First-principles data

Compound	Space group	Theory	Result
monoclinic C14H10Li2O6	P2_1/c	r²SCAN+rVV10	C11 87.8 GPa; C12 9.7 GPa; C13 17.6 GPa; C22 24.4 GPa; C23 17.3 GPa; C33 34.1 GPa
orthorhombic MnGeO	Pmn2_1	DFT-r2SCAN	Ge–O nearest-neighbor distance 1.94 Å; Mn–O nearest-neighbor distance 2.07 Å
rhombohedral Zr3Fe8Ga	R3m	DFT-r2SCAN	E_form -0.2 eV atom⁻¹
tetragonal Ti2VPtC	P4/mmm	DFT-r2SCAN	ε″ (interband, 3 eV) 19; ε″ (interband, 5 eV) 9.8